formula; symmetry; system; functional; result
(As2)(S6)2(As4O6)2; R-3m; -; the Bethe-Salpeter equation (on r2SCAN's bands); "BSE-calculated electron–hole binding energy of the lowest-lying spin-singlet exciton 1.851 eV; energy offset ΔE of the lowest optically bright exciton from the lowest singlet state 1381 meV; energy difference ΔE between the first non-dark singlet state and the lowest singlet state 421 meV; singlet–triplet energy gap ΔEST 978.3 meV"
cooperite (PtS); -; (112) slab; r²SCAN; surface energy γ 1.13 J/m²
monoclinic ordered Hf₀.₅Zr₀.₅Cu; Cm, #8; -; r²SCAN; calculated E_gap 0.00 eV
triclinic Sn₄WO₁₁; P1̄, #2; temperature: 300; HSE06; "HSE06 BTE lattice thermal conductivity κL in the best-conducting direction at room temperature 17.32 W/(m K); HSE06-BTE average κ_lat at room temperature with no isotope scattering 14.27 W/(m K); relative contribution of four-phonon processes to the scattering of heat-carrying modes at room temperature, from the Boltzmann transport equation with HSE06 2.6 %; MFP below which phonons contribute 50% of κ_lat at room temperature (HSE06, BTE) 90.0 nm; a-axis lattice thermal conductivity at room temperature (BTE, HSE06) 9.52 W/(m K); lattice contribution to the thermal conductivity along b at room temperature (Boltzmann transport, HSE06 hybrid functional) 15.52 W/(m K)"
monoclinic Ca₂PbGeTe₄; Pm, #6; -; G0W0 with spin-orbit coupling; calculated E_gap 1.04 eV
tetragonal TlCuO; P4/nmm, #129; -; r2SCAN+U; "calculated smallest valence-to-conduction band separation at the same k-point 0.59 eV; calculated fundamental gap including spin–orbit effects 0.50 eV"
tetragonal ordered In₀.₈Ga₀.₂P; I4̄m2, #119; -; HSE06; net spin moment 0.00 Bohr magnetons per atom
Ir3Bi2S2; R-3m; -; phonons alone in PBEsol, at 300 K; electronic mean free path ℓ at room temperature 9.6 nm
tetragonal SeS; P4/nmm, #129; -; r2SCAN+rVV10; bulk modulus 27 GPa
tetragonal Ti₂TaGaH; P4/mmm, #123; (001) slab; r²SCAN; surface energy γ 2.12 J/m²
TaRu3C; Pm-3m; -; r2SCAN+rVV10, with independent particles; "film k at 365 nm 4.16; refractive index n of the film at 365 nm 3.34"
cubic Ni₆ZrO₈; Fm3̄m, #225; temperature: 300; Boltzmann equation in r2SCAN; "κl,avg at room temperature (r²SCAN) 35.0 W/(m K); lattice thermal conductivity along the least conductive direction at room temperature (BTE, r2SCAN) 34.97 W/(m K); ratio of maximum to minimum directional lattice thermal conductivity at room temperature from the Boltzmann transport equation with the r2SCAN functional 1.00; average frequency-normalised phonon linewidth at room temperature (Boltzmann transport, r2SCAN) 0.51 %; coherence fraction κC/(κP + κC) at room temperature from r2SCAN BTE calculations 0.84 %"